formula; symmetry; method; density of states within about 0.4 eV of the Fermi level [states/eV per atom]
LaZnC; C2/m; vdW-DF-C09; 0.688